rhombohedral Ga₄AlAs₄Sb in R3m | HSE06 | calculated band gap: 0.45 eV
orthorhombic CsBeF₃ in P2₁2₁2₁ | HSE06 | calculated band gap: 8.92 eV